{"compound": "K4Mo2O7(O2)", "space_group": "P1, #1", "method": "HSE06", "calculated bandgap energy [eV]": 4.9}
{"compound": "Mn2Co11Pt7", "space_group": "P-1", "method": "r2SCAN", "calculated bandgap energy [eV]": 0.0}
{"compound": "Pd6Ge2Te", "space_group": "Pnma", "method": "HSE06", "calculated bandgap energy [eV]": 0.0}
{"compound": "Fe2Al3Si3", "space_group": "P21/c", "method": "HSE06", "calculated bandgap energy [eV]": 0.0}
{"compound": "ordered Mg0.8Cd0.2Te", "space_group": "P6_3/mmc, #194", "method": "HSE06+D3", "calculated bandgap energy [eV]": 1.1}
{"compound": "Y2O2(SO4)", "space_group": "C2/c", "method": "GW (G0W0 from r2SCAN)", "calculated bandgap energy [eV]": 7.9}
{"compound": "CaCu2O4", "space_group": "Ibam, #72", "method": "r2SCAN", "calculated bandgap energy [eV]": 0.8}
{"compound": "K2MgCl4", "space_group": "Fd-3m, #227", "method": "HSE06", "calculated bandgap energy [eV]": 6.4}
{"compound": "Ca4NiO6", "space_group": "R-3c", "method": "HSE06", "calculated bandgap energy [eV]": 3.0}
{"compound": "Cs2Hf4Zr2C3O6", "space_group": "P2_1/c, #14", "method": "r2SCAN", "calculated bandgap energy [eV]": 0.0}
{"compound": "WSi2N4", "space_group": "R3m, #160", "method": "DD-r2SCANH with spin-orbit coupling", "calculated bandgap energy [eV]": 2.9}
{"compound": "Ba7Cu8PtSi16O48", "space_group": "P1, #1", "method": "HSE06", "calculated bandgap energy [eV]": 2.4}
{"compound": "Ca3Pb4Se7", "space_group": "R-3m, #166", "method": "HSE06", "calculated bandgap energy [eV]": 1.6}
{"compound": "Nd2Ti2O7", "space_group": "Fd-3m, #227", "method": "r2SCAN", "remark": "4f levels left out", "calculated bandgap energy [eV]": 3.3}
{"compound": "T′-phase Nd2CuO4", "method": "r2SCAN", "remark": "4f levels left out", "calculated bandgap energy [eV]": 0.3}
{"compound": "MoPo2", "space_group": "P6_3/mmc, #194", "method": "HSE06", "calculated bandgap energy [eV]": 1.0}
{"compound": "InTa4Se8", "space_group": "R3m, #160", "method": "r2SCAN", "calculated bandgap energy [eV]": 0.3}
{"compound": "LiY7Cu16O32", "space_group": "P1, #1", "method": "HSE06", "calculated bandgap energy [eV]": 1.5}
{"compound": "Ca2BiBr", "space_group": "C2/c", "method": "r2SCAN", "calculated bandgap energy [eV]": 1.3}
{"compound": "Mo3Re2C", "space_group": "P4_132, #213", "method": "r2SCAN", "calculated bandgap energy [eV]": 0.0}
{"compound": "AlSi29C29N", "space_group": "Cm, #8", "method": "HSE06", "calculated bandgap energy [eV]": 3.2}
{"compound": "Pd2AgAu3", "space_group": "Amm2", "method": "r2SCAN", "calculated bandgap energy [eV]": 0.0}
{"compound": "Ba4Sr3O2(O2)5", "space_group": "C2/m", "method": "HSE06", "calculated bandgap energy [eV]": 3.4}
{"compound": "Cu2MgGeSe4", "space_group": "I-4, #82", "method": "r2SCAN", "calculated bandgap energy [eV]": 0.5}
{"compound": "ordered LaAs0.25P0.75", "space_group": "Pm-3m, #221", "method": "HSE06", "calculated bandgap energy [eV]": 0.1}
{"compound": "NaPb14GdS16", "space_group": "I4/mmm, #139", "method": "HSE06", "calculated bandgap energy [eV]": 0.9}
{"compound": "NaCl-type AgF", "method": "HSE06", "calculated bandgap energy [eV]": 1.4, "expt.": "band gap 2.8 eV"}
{"compound": "Ca7Cd2Se3S6", "space_group": "P-3m1", "method": "HSE06", "calculated bandgap energy [eV]": 2.0}
{"compound": "NaGaSi2O6", "space_group": "Pbca, #61", "method": "HSE06", "calculated bandgap energy [eV]": 6.4}
{"compound": "HgBe3Te4", "space_group": "I-42m, #121", "method": "HSE06", "calculated bandgap energy [eV]": 1.9}
{"compound": "In2IrO6", "space_group": "P4_2/mnm, #136", "method": "HSE06", "calculated bandgap energy [eV]": 1.2}
{"compound": "La3AgSnS7", "space_group": "P6_3, #173", "method": "r2SCAN", "calculated bandgap energy [eV]": 2.4}